Simulation summary

* amorphous In-Zn mixed oxide with a molar In-to-Zn ratio of 1:1, O atom (bonded to 3 In and 1 Zn; 3.31 Å from the defect) at an O vacancy with one H 3.4 Å away (charge -1; as H on metal; the missing O was bonded to 3 In and 1 Zn; the metals nearest to the vacant site are Zn at 1.6 Å, In at 1.9 Å, In at 1.9 Å, In at 2.8 Å and In at 3.4 Å): r2SCAN meta-GGA (remark: not checked against measurements; a learned potential made the glass; it may ionize in a larger cell; metals trap two of the electrons, and in HSE06 such forms are almost never as stable as charge +1; without the cell's charged background, about 0.2 eV higher per unit of positive charge; with the core hole its sign may differ) O 1s XPS binding energy shift (initial-state approximation) referenced to the mean of all O sites in the defect-free film 0.34 eV, O 1s binding energy shift without final-state effects, relative to the same atom in the absence of the defect -0.01 eV
* amorphous Ga-Zn oxide (Ga:Zn = 2:1), Ga atom (with a share of the trapped electrons; neighbours O at 1.87, 1.89 and 1.90 Å; nearest metal Ga at 2.63 Å; 1.45 Å from the defect) at an O vacancy (charge 0; the missing O was bonded to 3 Ga; nearest metals Ga at 1.4 Å, Ga at 1.6 Å, Ga at 2.0 Å, Zn at 3.4 Å and Ga at 3.5 Å): LAK on r²SCAN geometries (remark: such values missed their lab check; a learned potential made the glass; the sign means little, as η is near 1) ⁷¹Ga quadrupole coupling constant (C_Q) -14.6 MHz, EFG asymmetry parameter η 0.86
* unfunctionalized (10-10) face of ZnO in the wurtzite structure, surface Zn atom (bonded to 4 O; 1.1 Å below the adsorbate-free surface's top heavy atom) beside the adsorbed product of the step AlMe2* → AlMe* + Me* (earlier: AlMe3 monomer dissociates at its bond to Me), at a coverage of 0.75/nm²: HSE06 ΔSCF on r²SCAN+rVV10 geometries (remark: its lab check passed, but had no case like this; the product may have lower forms) Zn 2p3/2 relative binding energy (substrate line set to zero) 0.36 eV
* amorphous In-Zn oxide (In:Zn = 1:5), In atom (with a share of the trapped electrons; neighbours O at 2.14, 2.17, 2.22 and 2.37 Å; nearest metal Zn at 2.55 Å; 3.0 Å from the defect) at an O vacancy holding one H (charge -1; as H on metal; the missing O was bonded to 4 Zn; nearest metals Zn at 1.9 Å, Zn at 1.9 Å, Zn at 2.0 Å, Zn at 2.5 Å and In at 3.0 Å): HSE06 ΔSCF on r²SCAN geometries (remark: not checked against measurements; a learned potential made the glass; it may ionize in a larger cell; metals trap two of the electrons, and in HSE06 such forms are almost never as stable as charge +1; without the cell's charged background, about 0.2 eV higher per unit of positive charge) XPS chemical shift ΔE<sub>b</sub> of the In 3d level relative to its mean in the defect-free film -0.64 eV
* O diffusion along the Σ27 (115)[1-10] symmetric tilt grain boundary in fcc Cu: RPBE (remark: the same calculation in r2SCAN missed its lab check) segregation energy referenced to the solute's lowest-energy site in bulk Cu (negative values favor segregation) -0.66 eV
* 4H-silicon carbide (space group No. 186), hydrogen interstitial defect paired with beryllium substituting for silicon (H<sub>i</sub>–Be<sub>Si</sub>), 4H polytype, charge 0, spin 1/2, on the quasi-cubic site of Si, about C1 symmetry, nucleus: C with 4 Si at 1.89 to 1.92 Å, 3.03 Å from the atom with the most spin: DD-PBE0 on HSE06 geometries isotropic ¹³C hyperfine coupling constant 5.71 MHz, ¹³C anisotropic hyperfine parameter b (A∥ = a + 2b) 7.76 MHz, atomic spin population (Voronoi partitioning) 0.069 electrons
* fluorinated monoclinic ZrO2(-111), with 18.0 F per nm², ligand transfer F* + SiCl3(CH3) → Cl* + SiFCl2(CH3), which hands Cl to a top Zr atom (originally bonded to 5 F and 3 O), 1.33 nm² cell: rev-vdW-DF2//r²SCAN+rVV10 (remark: r2SCAN+rVV10 missed its lab check on barriers; a higher saddle may lie on the way; the starting site has a lower form; the surface is metastable, as it has a lower form) intrinsic barrier from the adsorbed state 0.95 eV, transition-state energy relative to the separated reactants 0.55 eV, transition-state energy relative to the adsorbed products 0.54 eV, effective activation energy E<sub>a</sub>,eff (largest uphill climb from any state to a later one, desorption included) 0.95 eV
* bond scission CH<sub>3</sub>CH<sub>2</sub>OH(a) → CH<sub>2</sub>CH<sub>2</sub>OH(a) + H(a) on Mo(110) with an ethylbenzene adlayer of 1.7 molecules/nm², 1.75 nm² cell, PhEt: ethylbenzene: harmonic transition-state theory on optB88-vdW//rev-vdW-DF2 (remark: the same calculation in rev-vdW-DF2 missed its lab check on clean surfaces' barriers; the search may have missed a lower arrangement of the layer; any barrier to entering the layer is left out) log10(reaction probability per collision from the gas) at 300 °C, site blocking by the layer ignored -3.4
* amorphous Ga-Zn oxide (Ga:Zn = 1:1), Ga atom (bonded to 4 O; to 5 O without the defect; 2.16 Å from the defect) at an O vacancy (charge 0; the missing O was bonded to 1 Ga and 3 Zn; nearest metals Zn at 1.6 Å, Zn at 1.6 Å, Zn at 1.9 Å, Ga at 2.2 Å and Ga at 3.2 Å): r2SCAN meta-GGA (remark: such values missed their lab check; a learned potential made the glass) ⁷¹Ga quadrupole coupling constant (C_Q) 23.2 MHz, EFG asymmetry parameter η 0.83
* m-hafnium oxide, barium substituting for hafnium (Ba<sub>Hf</sub>), charge -1, spin 1/2, about C1 symmetry, nucleus: Hf with 7 O at 1.98 to 2.33 Å, 2.28 Å from the atom with the most spin: r²SCAN on HSE06 geometries (remark: this charge is never the stable one) atomic spin population (Voronoi partitioning) -0.011 electrons
* an NbOI2-type monolayer of TaOF2, relaxed from a polar start: r²SCAN+rVV10 (remark: not checked against measurements; it has no polar well; another form is lower than the polar one) shortest tantalum–oxygen distance for 6-coordinate tantalum 1.91 angstrom, longest Ta-O distance for 6-coordinate Ta 1.92 angstrom, shortest tantalum–fluorine distance for 6-coordinate tantalum 2.08 angstrom, longest Ta-F distance for 6-coordinate Ta 2.09 angstrom
* reaction Hf(N(CH3)2)(NH3)(Cp)* → Hf(NH3)(Cp)* + N(CH3)2* on Hf/N-terminated HfN(100): harmonic transition-state theory on optB88-vdW//rev-vdW-DF2 (remark: the same calculation in rev-vdW-DF2 missed its lab check on barriers) lg(k<sub>fwd</sub>/s⁻¹) at 200 °C 2.9, lg(k<sub>fwd</sub>/s⁻¹) at 300 °C 4.9, lg(k<sub>fwd</sub>/s⁻¹) at 400 °C 6.3, log10 of the reverse reaction rate per site in s⁻¹ at unit coverages and 300 °C 6.3